Simulation summary

At the MACE-MPA-0 (machine-learned potential) level, monoclinic Ir4SbAs3Te4 (space group Cm, No. 8) shows an E_f of -0.42 eV/atom. According to DFT (LDA), monoclinic CGeSi4 (space group Cm, No. 8) has an E_f of 0.20 eV/atom. At the SevenNet-0 (machine-learned potential) level, LiCu2BiS4 (space group I-42m) shows an E_f of -0.38 eV/atom. According to PET-MAD-S 1.6 (machine-learned potential), rhombohedral Cd3Zn2S4Te (space group R3m, No. 160) has an E_f of -0.80 eV/atom. According to r2SCAN+rVV10, trigonal Zr3Se4Te2 (space group P3m1, No. 156) (remark: doubtful: it includes the strain energy of another functional's geometry) has an E_f of -1.40 eV/atom. At the MACE-MPA-0+D3(BJ) (machine-learned potential) level, hexagonal ordered Ba0.5Ca0.5S (space group P6_3/mmc, No. 194) shows an E_f of -2.20 eV/atom. At the DFT (r2SCAN) level, monoclinic Mg2ZrO4 (space group C2/m, No. 12) shows an E_f of -3.27 eV/atom. According to DFT (r2SCAN), orthorhombic Ra2Cu4AsP3 (space group Amm2, No. 38) has an E_f of -0.56 eV/atom. At the rSCAN level, cubic MgIn2ZnF6 (space group Fm-3m, No. 225) shows an E_f of -2.63 eV/atom. At the optB88-vdW level, tetragonal LaAuZnGa2 (space group I-4m2, No. 119) (remark: doubtful: it includes the strain energy of another functional's geometry) shows an E_f of -0.62 eV/atom. According to MACE-MPA-0 (machine-learned potential), orthorhombic Mo3Al2GaSb3 (space group Fmm2, No. 42) has an E_f of -0.04 eV/atom. According to DFT (r2SCAN), tetragonal LaRuSn3 (space group I4mm, No. 107) has an E_f of -0.53 eV/atom. At the hybrid DFT (HSE06) level, Ba3AlO (space group Pm-3m) shows an E_f of -1.09 eV/atom. According to r2SCAN+rVV10, MoPt2-type CrNi2 has an E_f of 0.10 eV/atom. At the PET-MAD-S 1.6 (machine-learned potential) level, orthorhombic Sn2Pb3Si3 (space group Cmm2, No. 35) shows an E_f of 0.29 eV/atom. At the DFT (r2SCAN) level, monoclinic Ba2CaSnSe4 (space group P2/m, No. 10) shows an E_f of -1.83 eV/atom. At the DFT (r2SCAN) level, CuPt-ordered InAs0.5Sb0.5 (space group R3m, No. 160) shows an E_f of -0.29 eV/atom. According to r2SCAN+rVV10, tetragonal PbSe (lead monoselenide) (space group I4/mmm, No. 139) has an E_f of -0.67 eV/atom. In the lab, PbSe (clausthalite, Fm-3m) shows a formation enthalpy of -100 kJ/mol, or -0.5182 eV/atom (298.15 K). According to DFT (LDA), orthorhombic Bi2Te3 (dibismuth tritelluride) (space group Pnma, No. 62) has an E_f of -0.14 eV/atom. As measured, Bi2Te3 (R-3m) has a formation enthalpy of -18.75 kcal/mol (298 K, thermochemical measurement). At the PET-OMat-S (machine-learned potential) level, tetragonal MgYZn2Ga (space group I-4m2, No. 119) shows an E_f of -0.34 eV/atom. At the optPBE-vdW level, triclinic Mg2Ag2Ga2SeS5 (space group P1, No. 1) shows an E_f of -0.90 eV/atom. At the DFT (LDA) level, orthorhombic ordered Hg0.5Cd0.5Te (space group Pmc2_1, No. 26) shows an E_f of -0.19 eV/atom. At the PET-MAD-S 1.6+D3(BJ) (machine-learned potential) level, tetragonal ZnCdSi2As4 (space group I-4, No. 82) shows an E_f of -0.22 eV/atom. According to DFT (LDA), orthorhombic ordered In0.25Ga0.75N (space group Pmm2, No. 25) (remark: doubtful: it includes the strain energy of another functional's geometry) has an E_f of -0.76 eV/atom. At the DFT (LDA) level, tetragonal TiAu2Cu (space group P4mm, No. 99) shows an E_f of -0.20 eV/atom. According to DFT (r2SCAN), trigonal Ba3OSe2 (space group P-3m1, No. 164) has an E_f of -2.41 eV/atom. According to DFT-PBEsol, tetragonal ordered In0.5Al0.5Sb (space group P4/mmm, No. 123) has an E_f of 0.11 eV/atom. At the DFT-PBEsol level, monoclinic K2Li2HfSe4 (space group C2/m, No. 12) shows an E_f of -1.31 eV/atom. At the MACE-MPA-0 (machine-learned potential) level, monoclinic Rb2AuInBr4 (space group P2/m, No. 10) shows an E_f of -1.14 eV/atom. According to WC, cubic HgTe (mercury(II) telluride) (space group F-43m, No. 216) has an E_f of -0.13 eV/atom. In the lab, it shows a formation enthalpy of -33.9 kJ/mol (298 K). At the DFT (LDA) level, monoclinic CaTaVO6 (space group Cm, No. 8) (remark: doubtful: it includes the strain energy of another functional's geometry) shows an E_f of -3.09 eV/atom. At the DFT-PBEsol level, SrAl2Si2O8 (space group P-3) shows an E_f of -3.09 eV/atom.